{"formula": "HgZn2Se2Br2", "sg": "P-4m2", "xc": "r²SCAN+rVV10", "E_form [eV per atom]": -0.71}
{"formula": "Th2TcOs", "sg": "Fm-3m", "xc": "r2SCAN", "E_form [eV per atom]": -0.08}
{"formula": "CuI3", "sg": "Cm", "xc": "r²SCAN+rVV10", "E_form [eV per atom]": -0.06}
{"formula": "NaI3Br3", "sg": "Cm", "xc": "r²SCAN+rVV10", "E_form [eV per atom]": -0.53}
{"formula": "AlB2-type TaB2", "sg": "P6/mmm", "measured": "formation enthalpy -50.2 kcal/mol, or -0.726 eV/atom", "xc": "r2SCAN", "E_form [eV per atom]": -0.68}
{"formula": "Li2BeSe2", "sg": "I-42d", "xc": "r²SCAN+rVV10", "E_form [eV per atom]": -1.16}
{"formula": "NaMgBO3", "sg": "C2/c", "xc": "r²SCAN+rVV10", "E_form [eV per atom]": -2.66}
{"formula": "ordered Ba0.5Ca0.5Pd2", "sg": "F-43m", "xc": "r2SCAN", "E_form [eV per atom]": -0.64}